Simulation summary

Q: What does r2SCAN molecular dynamics give for one impact of a neutral 25 eV Ar atom on hydroxylated monoclinic HfO2(-111), with 2.3 terminal OH, 2.3 bridging OH and 2.3 H2O per nm² (normal impact, in-plane distance from the aim point 1.16 Å for H (height 0.2 Å) and 1.18 Å for O (depth 0.3 Å), sample at 0 K, depths referenced to the topmost host atom, negative outward) (remark: the total energy wasn't well conserved; one trajectory, not a mean)?
A: The instantaneous projectile kinetic energy (t = 42.1 fs) is 11.65 eV, the instantaneous projectile kinetic energy (t = 51.6 fs) is 6.26 eV, the instantaneous projectile kinetic energy (t = 59.4 fs) is 1.37 eV, the instantaneous projectile kinetic energy (t = 71.3 fs) is 2.36 eV, the instantaneous projectile kinetic energy (t = 97.1 fs) is 6.99 eV and the instantaneous projectile kinetic energy (t = 107.7 fs) is 7.24 eV.

Task: estimate the r2SCAN molecular dynamics result for one impact of a neutral 25 eV Ar atom on non-crystalline SiO2 with Si-CH3 groups at 4.1 per nm² (along the normal, straight-in line passing 1.54 Å from O (z = −3.2 Å) and 1.40 Å from O (z = −5.8 Å), z from the top, slab at 0 K, depth convention positive below the host's highest atom) (remark: the total energy wasn't well conserved; one trajectory, not a mean; a learned potential made the glass).
Answer: instantaneous projectile kinetic energy (t = 465.2 fs) 1.97 eV

Task: estimate the r2SCAN molecular dynamics result for one impact of a neutral 25 eV H atom on bare Ru(0001) (incident along the normal, on a line that passes 0.77 Å from Ru at the top and 1.30 Å from Ru 2.0 Å below the top, slab at 0 K, depths below the host's highest atom, negative above it) (remark: one trajectory, not a mean; leaves out the loss to the electrons, which may be larger).
Answer: instantaneous projectile kinetic energy (t = 5.7 fs) 25.61 eV, instantaneous projectile kinetic energy (t = 6.6 fs) 24.16 eV, instantaneous projectile kinetic energy (t = 7.7 fs) 6.40 eV, instantaneous projectile kinetic energy (t = 7.8 fs) 7.92 eV, instantaneous projectile kinetic energy (t = 9.8 fs) 22.30 eV and instantaneous projectile kinetic energy (t = 11.7 fs) 26.48 eV

Q: What does r2SCAN molecular dynamics give for one impact of a neutral 25 eV Ar atom on adsorbate-free amorphous InGaZnO4 (incidence along the surface normal, impact parameter 1.57 Å with respect to Ga at 1.9 Å depth and 1.76 Å with respect to O at 2.2 Å depth, surface temperature 0 K, depth counted downward from the top host atom) (remark: one trajectory, not a mean; a learned potential made the glass)?
A: The instantaneous projectile kinetic energy (t = 1.2 fs) is 25.02 eV, the instantaneous projectile kinetic energy (t = 7.1 fs) is 24.98 eV, the instantaneous projectile kinetic energy (t = 13 fs) is 24.81 eV, the instantaneous projectile kinetic energy (t = 19 fs) is 24.18 eV, the instantaneous projectile kinetic energy (t = 25.1 fs) is 21.71 eV and the instantaneous projectile kinetic energy (t = 30.3 fs) is 18.94 eV.

Q: What does r2SCAN molecular dynamics give for one impact of a neutral 25 eV He atom on Cl-terminated Si(100)-(2×1) (one Cl per dimer atom) (normal incidence, aim point 0.1 Å from the highest-lying Si, line–atom distances 0.75 Å (Cl, 1.9 Å above top) and 0.10 Å (Si, at top), 0 K slab, depth = distance below the highest host atom, negative when above) (remark: one trajectory, not a mean)?
A: The instantaneous projectile kinetic energy (t = 61.6 fs) is 9.58 eV.

Q: What does r2SCAN molecular dynamics give for one impact of a neutral 25 eV Ar atom on initially bare TiN(100), after 5.6 exchanges per nm² of N for O (along the surface normal, targeted 0.1 Å off the highest Ti atom, path 0.10 Å from Ti (0.2 Å below the top) and 1.94 Å from N (at the top), 0 K slab, depth zero at the host's highest atom, positive downward) (remark: one trajectory, not a mean)?
A: The instantaneous projectile kinetic energy (t = 1.2 fs) is 25.03 eV, the instantaneous projectile kinetic energy (t = 7.1 fs) is 25.02 eV, the instantaneous projectile kinetic energy (t = 13 fs) is 24.99 eV, the instantaneous projectile kinetic energy (t = 18.9 fs) is 24.31 eV, the instantaneous projectile kinetic energy (t = 24.9 fs) is 17.16 eV and the instantaneous projectile kinetic energy (t = 28.7 fs) is 5.54 eV.